Within PBE+D3(BJ), SeS3 (space group P3121) is found to have a crystallographic density Dx of 3.083 g/cm3, a ⟨dNN⟩ of 2.129 Å, a cell parameter along the c axis of 4.598 Å, a mean Se–neighbor distance (2 nearest neighbors) of 2.252 Å and a mean S–neighbor distance (2 nearest neighbors) of 2.147 Å. As measured, SeS3 (phase not stated) has a density of 2.44 g/cm³. Within r²SCAN, SnCa2PBr3 (space group P4/mmm) is found to have a crystallographic density Dx of 3.765 g/cm3, a ⟨dNN⟩ of 2.939 Å, a unit cell dimension a of 5.941 Å, a cell parameter along the c axis of 5.867 Å and a mean Ca–neighbor distance (6 nearest neighbors) of 2.958 Å. Within PBEsol, Ni2ErYSb2 (space group P-4m2) is found to have a crystallographic density Dx of 8.328 g/cm3, a ⟨dNN⟩ of 2.713 Å, a mean Er–neighbor distance (4 nearest neighbors) of 2.712 Å and a mean Y–neighbor distance (4 nearest neighbors) of 2.715 Å. ZrPtP2F2 (space group Pm) was studied in PBE+D3(BJ), where its crystallographic density Dx equals 5.949 g/cm3, its ⟨dNN⟩ equals 2.158 Å and its angle β between the conventional lattice vectors a and c equals 92.04 degrees. Within PBEsol, Ag2SrO2 (space group I41/amd) is found to have a crystallographic density Dx of 6.794 g/cm3, a ⟨dNN⟩ of 2.136 Å, a unit cell dimension a of 5.595 Å, a cell parameter along the c axis of 10.47 Å and a mean Sr–neighbor distance (6 nearest neighbors) of 2.671 Å. Within PBEsol, Cs2AgInBr2Cl4 (space group I4/mmm) is found to have a crystallographic density Dx of 4.448 g/cm3, a ⟨dNN⟩ of 2.811 Å, a unit cell dimension a of 7.380 Å, a cell parameter along the c axis of 10.83 Å, a mean Br–neighbor distance (2 nearest neighbors) of 2.708 Å and a mean Cl–neighbor distance (2 nearest neighbors) of 2.609 Å. Al2Ga2Te2SeS (space group P3m1) was studied in PBE+D3(BJ), where its crystallographic density Dx equals 4.367 g/cm3, its ⟨dNN⟩ equals 2.514 Å, its unit cell dimension a equals 3.880 Å, its cell parameter along the c axis equals 16.32 Å, its mean Ga–neighbor distance (4 nearest neighbors) equals 2.484 Å and its mean Al–neighbor distance (4 nearest neighbors) equals 2.588 Å. Within PBEsol, VZrS4 (space group Pc) is found to have a crystallographic density Dx of 4.276 g/cm3, a ⟨dNN⟩ of 2.397 Å, a unit cell dimension a of 5.857 Å, a cell length b of 6.145 Å, a cell parameter along the c axis of 5.838 Å and an angle β between the conventional lattice vectors a and c of 91.67 degrees. AlScGa2O6 (space group P1) was studied in PBEsol, where its crystallographic density Dx equals 4.733 g/cm3, its ⟨dNN⟩ equals 1.856 Å, its unit cell dimension a equals 6.159 Å, its cell length b equals 6.330 Å, its cell parameter along the c axis equals 6.651 Å and its mean Al–neighbor distance (4 nearest neighbors) equals 1.840 Å. Within rev-vdW-DF2, Pd2Pt2Se6TeS (space group P1) is found to have a crystallographic density Dx of 7.575 g/cm3, a ⟨dNN⟩ of 2.424 Å, a unit cell dimension a of 5.781 Å, a cell length b of 5.921 Å, a cell parameter along the c axis of 7.924 Å and a mean S–neighbor distance (3 nearest neighbors) of 2.355 Å. Within PBEsol, InGaPSb (space group Pmm2) is found to have a crystallographic density Dx of 5.217 g/cm3, a ⟨dNN⟩ of 2.518 Å, a mean Ga–neighbor distance (4 nearest neighbors) of 2.531 Å and a mean In–neighbor distance (4 nearest neighbors) of 2.665 Å. Cu2AuAsSe2S2 (space group Cmm2) was studied in PBE, where its crystallographic density Dx equals 5.900 g/cm3, its ⟨dNN⟩ equals 2.360 Å, its unit cell dimension a equals 7.902 Å, its cell length b equals 7.990 Å, its cell parameter along the c axis equals 5.537 Å and its mean S–neighbor distance (4 nearest neighbors) equals 2.357 Å. Li4MgBi3 (space group I4/mmm) was studied in PBE, where its crystallographic density Dx equals 6.085 g/cm3, its ⟨dNN⟩ equals 3.163 Å, its unit cell dimension a equals 6.568 Å, its cell parameter along the c axis equals 8.589 Å, its mean Bi–neighbor distance (12 nearest neighbors) equals 3.203 Å and its mean Mg–neighbor distance (12 nearest neighbors) equals 3.203 Å. GaIn5As5P (space group Pm) was studied in LDA, where its crystallographic density Dx equals 5.569 g/cm3, its ⟨dNN⟩ equals 2.525 Å, its unit cell dimension a equals 7.271 Å, its cell length b equals 4.191 Å, its cell parameter along the c axis equals 10.27 Å and its angle β between the conventional lattice vectors a and c equals 90.08 degrees. RhNi2Te4 (space group C2/m) was studied in PBEsol, where its crystallographic density Dx equals 8.556 g/cm3, its ⟨dNN⟩ equals 2.575 Å, its unit cell dimension a equals 12.46 Å, its cell length b equals 3.978 Å, its cell parameter along the c axis equals 6.636 Å and its angle β between the conventional lattice vectors a and c equals 120.4 degrees. Within r²SCAN, KRbZrF6 (space group P-3m1) is found to have a crystallographic density Dx of 3.708 g/cm3, a ⟨dNN⟩ of 2.193 Å, a unit cell dimension a of 6.039 Å, a cell parameter along the c axis of 9.352 Å and a mean K–neighbor distance (12 nearest neighbors) of 2.991 Å. Within PBE, ordered Sn0.25Si0.75S2 (space group C2) is found to have a crystallographic density Dx of 2.548 g/cm3, a ⟨dNN⟩ of 2.174 Å, a unit cell dimension a of 8.165 Å, a cell length b of 8.930 Å, a cell parameter along the c axis of 8.214 Å and an angle β between the conventional lattice vectors a and c of 90.11 degrees. Hf2CN (space group P4/mmm) was studied in LDA, where its crystallographic density Dx equals 13.76 g/cm3, its ⟨dNN⟩ equals 2.260 Å, its mean N–neighbor distance (6 nearest neighbors) equals 2.261 Å and its mean C–neighbor distance (6 nearest neighbors) equals 2.261 Å. In4GaAs5 (space group Imm2) was studied in PBEsol, where its crystallographic density Dx equals 5.555 g/cm3, its ⟨dNN⟩ equals 2.565 Å, its unit cell dimension a equals 4.250 Å, its cell length b equals 21.23 Å, its cell parameter along the c axis equals 5.989 Å and its mean As–neighbor distance (4 nearest neighbors) equals 2.600 Å. Within PBE, Mg2Zn2S3Se (space group Amm2) is found to have a crystallographic density Dx of 3.275 g/cm3, a ⟨dNN⟩ of 2.413 Å, a unit cell dimension a of 3.977 Å, a cell length b of 7.990 Å, a cell parameter along the c axis of 11.31 Å and a mean Zn–neighbor distance (4 nearest neighbors) of 2.407 Å. Within PBEsol, Ge3N4 (space group I-43d) is found to have a crystallographic density Dx of 5.766 g/cm3, a ⟨dNN⟩ of 1.848 Å, a unit cell dimension a of 6.808 Å and a mean Ge–neighbor distance (4 nearest neighbors) of 1.848 Å. When Ge3N4 (phase not stated) is measured, the density is 5.25 g/cm³ (300 K). InCo2HfSc (space group Cmmm) was studied in LDA, where its crystallographic density Dx equals 9.701 g/cm3, its ⟨dNN⟩ equals 2.560 Å, its unit cell dimension a equals 9.663 Å, its cell length b equals 9.981 Å, its cell parameter along the c axis equals 3.238 Å and its mean Hf–neighbor distance (6 nearest neighbors) equals 2.598 Å. Within PBE, MgY2Se4 (space group Fd-3m) is found to have a crystallographic density Dx of 4.327 g/cm3, a ⟨dNN⟩ of 2.691 Å, a unit cell dimension a of 11.67 Å and a mean Mg–neighbor distance (4 nearest neighbors) of 2.621 Å. Measurements on it find a = 11.57 Å (spinel). Within PBE, CaSrBr3Cl (space group R3m) is found to have a crystallographic density Dx of 3.558 g/cm3, a ⟨dNN⟩ of 3.038 Å, a unit cell dimension a of 5.118 Å, a cell parameter along the c axis of 24.86 Å, a mean Cl–neighbor distance (4 nearest neighbors) of 3.096 Å and a mean Br–neighbor distance (4 nearest neighbors) of 3.136 Å.